DFT results

formula & case & method & remark & formation energy from the H-passivated site (charge +1) [eV] & formation energy from the H-passivated site (charge 0) [eV] & formation energy from the H-passivated site (charge -1) [eV] \\
\hline
SiO$_2$ on (001)-oriented Si (structure model 2) & Si dangling bond (backed by three Si, a model of the Pb1 centre) near the interface, interface 2, 1.1 Å on the Si side, Fermi level at the Si valence-band top, referenced to H$_2$ molecules & HISS & one site in one model; not checked against measurements & 0.96 & 1.11 & 2.57 \\